Computed values

crystal, system, functional, remark, ⁷³Ge Fermi contact hyperfine interaction [MHz], b(⁷³Ge) (hyperfine tensor with A∥ = a + 2b) [MHz]
Ge, "Cd(Ge), at the measured lattice, charge -1, spin 1/2, about Cs symmetry, nucleus: Ge with 3 Ge at 2.41 to 2.45 Å and 1 Cd at 2.52 Å, 4.12 Å from the atom with the most spin, mean of 2 alike", PBEsol on HSE06 geometries, probably depends on the cell's size; sensitive to the k-mesh; the isotropic part lacks core polarization, -4.01, -1.74